1. W_Hf defect near the amorphous HfO2/1L WSe2 interface, interface 1, depth 3.4 Å into a-HfO2, 6 oxygen neighbors: HSE06+D3(BJ) (remark: one site in one model; this method missed its lab check) Fermi level at the +2/+1 charge-state crossover, relative to the monolayer WSe2 VBM 0.59 eV, E_CBM(monolayer WSe2) − ε(+2/+1) 1.16 eV, trap energy ET − EV for the +2/+1 transition, with respect to the a-HfO2 valence band 2.94 eV, (+2/+1) charge transition level below the CBM of amorphous HfO2 2.61 eV, Fermi level at the +1/0 charge-state crossover, relative to the monolayer WSe2 VBM 1.26 eV, E_CBM(monolayer WSe2) − ε(+1/0) 0.49 eV